Calculated properties

Compound	Method	Remark	Result
O2 molecule at an interstitial site in amorphous InGaZnO with an In:Ga:Zn ratio of 1:3:6	r2SCAN meta-GGA	a learned potential made the glass; not checked against measurements, and a related check on crystals missed	(0/-2) transition level SD over void-adjacent sites 0.27 eV; (0/-1) transition level SD over void-adjacent sites 0.27 eV; (-1/-2) transition level SD over void-adjacent sites 0.37 eV
O2 molecule at an interstitial site in amorphous InGaZnO with an In:Ga:Zn ratio of 1:2:1	DD-PBE0	a learned potential made the glass; not checked against measurements, and a related check on crystals missed	(0/-2) transition level SD over void-adjacent sites 0.19 eV; (0/-1) transition level SD over void-adjacent sites 0.28 eV; (-1/-2) transition level SD over void-adjacent sites 0.24 eV
an interstitial O2 molecule in amorphous Ga2O3	HSE06 (relaxed in HSE06)	a learned potential made the glass; not checked against measurements, and a related check on crystals missed	(0/-2) transition level SD over void-adjacent sites 0.26 eV; (0/-1) transition level SD over void-adjacent sites 0.43 eV; (-1/-2) transition level SD over void-adjacent sites 0.38 eV
O2 molecule at an interstitial site in amorphous InGaZnO with an In:Ga:Zn ratio of 2:1:3	r2SCAN meta-GGA	a learned potential made the glass; not checked against measurements, and a related check on crystals missed	(0/-2) transition level SD over void-adjacent sites 0.25 eV; (0/-1) transition level SD over void-adjacent sites 0.30 eV; (-1/-2) transition level SD over void-adjacent sites 0.33 eV
O2 molecule at an interstitial site in amorphous InGaZnO with an In:Ga:Zn ratio of 2:3:1	DD-PBE0	a learned potential made the glass; not checked against measurements, and a related check on crystals missed	(0/-2) transition level SD over void-adjacent sites 0.15 eV; (0/-1) transition level SD over void-adjacent sites 0.23 eV; (-1/-2) transition level SD over void-adjacent sites 0.26 eV
O2 molecule at an interstitial site in amorphous InGaZnO with an In:Ga:Zn ratio of 10:1:1	HSE06 (relaxed in HSE06)	a learned potential made the glass; not checked against measurements, and a related check on crystals missed	(0/-2) transition level SD over void-adjacent sites 0.17 eV; (-1/-2) transition level SD over void-adjacent sites 0.30 eV
(O2)_i in a-InZnO (In:Zn = 1:1)	HSE06 hybrid DFT	a learned potential made the glass; not checked against measurements, and a related check on crystals missed	(0/-2) transition level SD over void-adjacent sites 0.32 eV; (-1/-2) transition level SD over void-adjacent sites 0.31 eV
O2 molecule at an interstitial site in amorphous InGaZnO with an In:Ga:Zn ratio of 5:1:6	HSE06 hybrid DFT	a learned potential made the glass; not checked against measurements, and a related check on crystals missed	(0/-2) transition level SD over void-adjacent sites 0.17 eV; (0/-1) transition level SD over void-adjacent sites 0.05 eV; (-1/-2) transition level SD over void-adjacent sites 0.34 eV
O2 molecule at an interstitial site in amorphous InGaZnO with an In:Ga:Zn ratio of 3:1:2	HISS	a learned potential made the glass; not checked against measurements, and a related check on crystals missed	(0/-2) transition level SD over void-adjacent sites 0.39 eV; (0/-1) transition level SD over void-adjacent sites 0.63 eV; (-1/-2) transition level SD over void-adjacent sites 0.43 eV
O2 molecule at an interstitial site in amorphous InGaZnO with an In:Ga:Zn ratio of 3:2:1	r2SCAN meta-GGA	a learned potential made the glass; not checked against measurements, and a related check on crystals missed	(0/-2) transition level SD over void-adjacent sites 0.18 eV; (0/-1) transition level SD over void-adjacent sites 0.32 eV; (-1/-2) transition level SD over void-adjacent sites 0.20 eV
an interstitial O2 molecule in amorphous In-Zn oxide (In:Zn = 1:3)	HSE06 (relaxed in HSE06)	a learned potential made the glass; not checked against measurements, and a related check on crystals missed	(0/-2) transition level SD over void-adjacent sites 0.17 eV; (0/-1) transition level SD over void-adjacent sites 0.32 eV; (-1/-2) transition level SD over void-adjacent sites 0.14 eV
(O2)_i in a-InZnO (In:Zn = 5:1)	DD-PBE0	a learned potential made the glass; not checked against measurements, and a related check on crystals missed	(0/-2) transition level SD over void-adjacent sites 0.19 eV; (0/-1) transition level SD over void-adjacent sites 0.26 eV; (-1/-2) transition level SD over void-adjacent sites 0.27 eV